clean RuAl(110), surface Ru atom (bonded to 6 Al and 4 Ru, and to F of the adsorbate; level with the adsorbate-free surface's top heavy atom) beside intact adsorbed TiF4, adsorbed at a surface density of 1.00 × 10¹⁴ per cm² / PBEsol ΔSCF on r2SCAN+rVV10 geometries (remark: its lab check passed, but had no case like this) / ΔBE(Ru 3d5/2) vs. the substrate peak 0.04 eV
α-cristobalite SiO2(101) with 4.9 single silanols per nm², Ru atom (in C2HO3Ru; bonded to 2 C and O, and to 2 O of the surface) of the adsorbed product of the step O-Ru(C5H5)(CO)2* + H2O → O-Ru(OH)(CO)2* + CpH (earlier: RuCpEt(CO)2 binds at O-H and loses Et as C2H6), coverage 0.61 per nm² / PBEsol ΔSCF on r2SCAN+rVV10 geometries (remark: not checked against measurements; the product may have lower forms; less sure for a transition metal in a compound) / core-level Ru 3d5/2 binding-energy shift (relative to Ru bonded to 8 C in gaseous RuCpEt(CO)2) 1.97 eV